non-crystalline HfO2 carrying 6.7 OH per nm² of surface, surface Hf atom (bonded to 6 O, and to N of the adsorbate; 3.0 Å below the adsorbate-free surface's top heavy atom) beside reacted Sn(NMe2)4 (turned into C8H25N4Sn (with H from the slab, on Hf and O)), coverage 0.84 per nm²
functional: r2SCAN ΔSCF on r2SCAN+rVV10 geometries
remark: its lab check passed, but had no case like this; one small patch, and a learned potential made the glass; its calibration, in a metal, may not carry over; other products may be lower; less sure for a transition metal in a compound
BE(Hf 4f7/2) relative to E_vac of the surface prior to adsorption (single-line experimental calibration): 20.92 eV